Simulation summary

crystal, symmetry, system, method, remark, result
"aniline adsorbed on Si(100)-(2×1), with one OH and one H on each dimer, and every OH on the same side of the row", -, "coverage 0.85 per nm², intact", r2SCAN+rVV10, -, net Bader charge on the adsorbate 0.05 e; vacuum level shift on adsorption -0.24 eV
ZnInGaO4, R3m, interstitial K, r²SCAN, -, "distance from the K atom to its nearest neighbour, O (charge +1) 2.28 Å"
bare Mo(110), -, "C atom (in CH3O; bonded to 3 H and O) of reacted MeOH (split into CH3O (on Mo) and H (on Mo)), coverage 0.89 per nm²", RPBE ΔSCF on r2SCAN+rVV10 geometries, not checked against measurements; other products may be lower, "core-level C 1s binding-energy shift (relative to C bonded to 3 H and O in gaseous MeOH, after adding the adsorbate-free surface's work function) -1.75 eV"
the aqueous oxidation of the Si-Si bond of Si(SiH3)F2-SiH3 (a cluster model of silicon) by Cl2, -, "3 further explicit waters, etchant at 1 mol/L, multistep oxidation", DLPNO-CCSD(T)/CBS//B3LYP-D4 plus ωB97M-V/SMD solvation, this method missed its lab check, "Gibbs energy barrier at 25 °C (largest rise from the reactants or any minimum reached first) 81.1 kJ/mol; log10 of the Eyring rate per bond in s⁻¹ (25 °C, 1 mol/L of etchant) -1.4"